According to PET-OMat-S (machine-learned potential), MnAsSiO (Pmma, orthorhombic) (remark: not the ground state; doubtful: it relaxed to a cell whose proportions differ from the given one's by over 8%; without LO-TO splitting) has a highest optical phonon frequency at Γ of 394 1/cm.
At the PBEsol level, BaBe2ZnB2O6F2 (P-3, trigonal) (under 8 GPa pressure) shows a calculated E_gap of 5.69 eV.
At the PET-OMAD-S (machine-learned potential) level, Y4Ir7Ge6 (Im-3m, cubic) shows a mean atomic volume of 16.8 Å³/atom.
At the PBEsol level, LiZrRhGe (F-43m, cubic) shows a mean atomic volume of 14.8 Å³/atom.
According to HSE06, Zr3PtNiAgAl3 (P-6, hexagonal) has a D(E) averaged from about 0.4 eV below to about 0.4 eV above EF of 0.438 states/eV per atom.
At the PBEsol level, Ga4Al4P5As3 (Pmm2) (at 2 GPa) shows a calculated E_gap of 1.25 eV.
According to r2SCAN, Nb4Ru5Pt (C2/m) has a ΔEf of -0.36 eV atom⁻¹.
At the LDA level, HfSn2PtS8 (C2/m) shows a harmonic mean of the directional hole effective masses of 0.948 mₑ.